DFT results

K₄NaCl₅ (Immm) was studied in GGA-PBEsol, where its a equals 4.305 Å, its unit-cell parameter b equals 6.161 Å, its lattice parameter c equals 21.70 Å, its density equals 2.057 g cm⁻³, its avg. NN distance r_NN equals 3.013 Å and its minimum interatomic distance equals 2.896 Å.

Within GGA-PBEsol, Tc replacing Re in rubidium perrhenate (RbReO₄) (C2/c) (on 1 of 4 sublattice sites) is found to have a calculated maximum bandgap in the neighbourhood of the Fermi energy of 3.792 eV and a calculated gap between the highest occupied and lowest unoccupied levels of 3.792 eV.

A neutral interstitial H atom in NiAl₂ (P3̄m1) (supercell of 27 atoms) was studied in r²SCAN, where its maximum atomic displacement in the host lattice equals 0.061 Å.

A neutral vacant Si site (next to 6 Ni and 3 Pd) in PdNiSi (P31m) (supercell of 27 atoms) was studied in AM05, where its N(E) within ~0.4 eV of E_F equals 0.466 states/eV per atom.

A 2D sheet of 3R-tungsten disulfide (2 layers thick) was studied in HSE06@PBE (remark: doubtful), where its electron affinity χ equals 3.6 eV.

Within GGA-PBE, an orthorhombic nickel germanide(001) slab (Pnma) (11.5-Å-thick slab) (remark: doubtful: it includes the strain energy of another functional's geometry) is found to have a surface energy of 1.4 J m⁻².

Within r²SCAN, potassium bromide (KBr) (Pm3̄m) is found to have an a of 3.975 Å.

Within LDA, a 2D sheet of CrSiTeS₂ (remark: not the ground state) is found to have a net magnetic moment μ of 0.6 μ_B/atom.